N2(ads) → 2 N(ads) on Ru(0001) with 11.8 preadsorbed F atoms per nm² (1.02 nm² cell) was studied in rev-vdW-DF2 (remark: not checked against measurements), where its reaction energy with each species adsorbed separately equals -0.01 eV. SiHCH3* → CH3* + SiH* on W(110) was studied in RPBE//rev-vdW-DF2 (remark: not checked against measurements), where its reaction energy with each species adsorbed separately equals 0.19 eV. the elementary step CH3C(O)CHCHCHCH* + * → CH2C(O)CHCHCHCH* + H* on Ir(211) was studied in optB88-vdW//rev-vdW-DF2 (remark: not checked against measurements), where its reaction energy with each species adsorbed separately equals -0.61 eV. The etch step (*O)2SnF2 + HF(g) + H2O(g) → (*O)SnF3···*OH + H2O(g) (HF adding across the Sn-O back bond, with H2O as the proton's relay; once the site has reacted with 1 HF; Sn in place of the reacting Si atom; the site also has a dative bond to *OH) on low-cristobalite SiO2(101) carrying 4.9 single silanol (≡Si–OH) sites per nm² (1.63 nm² cell) was studied in r²SCAN+rVV10 (remark: not checked against measurements; the product is barely a minimum), where its reaction energy from separated reactants to adsorbed products equals -1.51 eV and its energy required to desorb the volatile reaction product equals 0.62 eV. Within HSE06-D3(BJ)//r²SCAN+rVV10, the reaction O-H* + Hf(NMe2)4 → O-Hf(NMe2)3* + HNMe2 (Hf(NMe2)4 = tetrakis(dimethylamido)hafnium) at a full inhibitor layer of pyridine (bound by pyridine + H* → C5H6N*; 1.4 per nm²) on amorphous TiO2 with 4.1 OH per nm² (1.46 nm² cell) (remark: not checked against measurements; includes a rearrangement of the surface; one patch of a glass that a learned potential made; the reference layer relaxed to a lower form) is found to have a reaction energy with the products still adsorbed, referenced to the separated reactants of -2.41 eV and a reaction energy from the separated reactants to the separated products of -1.64 eV. The reaction MoO2(acac)2 → C10H13MoO6* + H* (by C-H scission; MoO2(acac)2 = bis(acetylacetonato)dioxomolybdenum) on clean (110) facet of Mo (1.54 nm² cell) was studied in optB88-vdW//r²SCAN+rVV10 (remark: not checked against measurements; other bonds change too), where its E(adsorbed products) − E(separated reactants), with the surface annealed equals -6.62 eV. The reaction C=C + H2O → C(OH)-CH of one molecule with one C=C bond in amorphous hydrogenated carbon (a-C:H) containing 36 at.% hydrogen (C96H54 model) (at one 1.33 Å bond picked as typical, with the attacked C bonded to 3 C, and the double bond's other C to 3 C at angles of 108° and 125° to the bond) was studied in r²SCAN on r²SCAN+rVV10 geometries (remark: the same calculation in r2SCAN+rVV10 missed its lab check on reaction energies; the glass is a bond-switching model), where its reaction energy relative to the gas-phase molecule and the pristine glass (negative = exothermic) equals 0.76 eV. The reaction N-H* + Ru(tmm)(CO)3 → N-Ru(CO)3(tmm·H)* (Ru(tmm)(CO)3 = tricarbonyl(trimethylenemethane)ruthenium) at a full inhibitor layer of butylamine (bound by BuNH2 → C4H11N*; 1.7 per nm²), less one molecule per cell, on amorphous Si3N4 with 4.3 NH2 and 4.3 NH per nm² (1.16 nm² cell) was studied in optB88-vdW//r²SCAN+rVV10 (remark: not checked against measurements; its edge-sharing tetrahedra may be unusually reactive; one patch of a glass that a learned potential made; the slab has a lower form), where its reaction energy with the products still adsorbed, referenced to the separated reactants equals -0.30 eV. Within r²SCAN+rVV10//rev-vdW-DF2, C5H7O2* (acac) → CH3C(O)CHC(CH2)O* + H* on mixed Al/Sc-terminated Al3Sc(111) (acac: acetylacetonate) (remark: not checked against measurements) is found to have a reaction energy with each species adsorbed separately of -0.15 eV. the reaction Al(CH3)3* + RuCl2(CO)3* → Al(CH3)3Cl* + RuCl(CO)3* on Al-terminated RuAl(100) was studied in RPBE//rev-vdW-DF2 (remark: this method puts whole depositions too far uphill; an adsorbate has partly split), where its reaction energy with each species adsorbed separately equals -0.23 eV. CHCCHCO* → CHCCH* + CO* on Rh(111) was studied in rev-vdW-DF2 (remark: not checked against measurements), where its reaction energy with each species adsorbed separately equals -0.75 eV. The etch step (*Si)2Si(OH)2 + H2O2(g) → (*Si)Si(OH)3 + *Si(OH) (H2O2 breaking the Si-Si back bond; once the site has reacted with 1 H2O) on Si(100)-(2×1), with one H on each dimer atom (1.18 nm² cell) was studied in ωB97M-V//r²SCAN+rVV10 (remark: not checked against measurements), where its product energy with respect to the separated reactants equals -5.13 eV.